First-principles data

Mo₂WO₈ in P-3m1, biaxial ε_∥ = -3%, (0001) plane by HSE06 => DOS near E_F (about ±0.4 eV) 0.198 states/eV per atom
InCo₂Cr in I4/mmm by HSE06 => DOS near E_F (about ±0.4 eV) 0.369 states/eV per atom, near-E_F spin polarization 7.91 %, largest local magnetic moment (spin contribution) 3.733 Bohr magnetons
Al₆Cu₃Sc₂Hf in C2/m by optPBE-vdW => DOS near E_F (about ±0.4 eV) 0.473 states/eV per atom, mixing enthalpy with respect to P4/mmm HfCuAl₂ and P4/mmm ScCuAl₂ -3.347 meV atom⁻¹
NiSe2 in P-3m1 by LDA => DOS near E_F (about ±0.4 eV) 0.493 states/eV per atom
AlZr₃C₂ in P6₃/mmc, with the lattice vectors of Ti₃AlC₂ by LDA => DOS near E_F (about ±0.4 eV) 0.461 states/eV per atom
BaMgGa3 in F222 by r²SCAN => DOS near E_F (about ±0.4 eV) 0.323 states/eV per atom
Nb₂TaC₃ in P-6m2, with the lattice vectors of TaMo₂C₃ by AM05 => DOS near E_F (about ±0.4 eV) 0.687 states/eV per atom
Pt₉Ni₂Mn in P-3m1 by HSE06 => DOS near E_F (about ±0.4 eV) 0.546 states/eV per atom, near-E_F spin polarization 1.25 %, largest local magnetic moment (spin contribution) 4.353 Bohr magnetons